First-principles data

formula	space group	system	functional	remark	result
RbClF6	R-3m, rhombohedral	-	DFT-HSE06	-	calculated smallest direct gap 4.625 eV
Pt3NiS8	R-3m, rhombohedral	+0.8% (10-10) biaxial strain	PBEsol+DMFT	-	largest lasting moment of a d shell in the paramagnet 0.015 μB; largest instantaneous moment of a d shell 1.107 μB
Ti3Rh2Cu2Al	Pmm2, orthorhombic	+1.6% (001) biaxial strain	DFT-PBEsol	-	reflectance at 589 nm 53.62 %; refractive index at 589 nm 3.121; extinction coefficient at 589 nm 3.152; refractive index at 193 nm 1.272; extinction coefficient at 193 nm 2.100
Sn2C11Si	R3m, rhombohedral	-	DFT-r2SCAN	doubtful	density of states within about 0.4 eV of the Fermi level 0.064 states/eV per atom